The reaction SiH3* → SiH2* + H* (decomposition of an adsorbed fragment; the group's H moves to a surface Si atom that is two bonds from its site) at the two atoms of one dimer (Si-SiH3 and Si-H) on otherwise clean Si(001)-2×1, strained by +3.0% in its plane (2.51 nm² cell) was studied in r2SCAN+rVV10 (remark: a bare dimer is flat rather than buckled in some state; its electronic state is in doubt; on this stretched face a flat dimer may be lower), where its length of the new H-Si bond in the product equals 1.49 Å.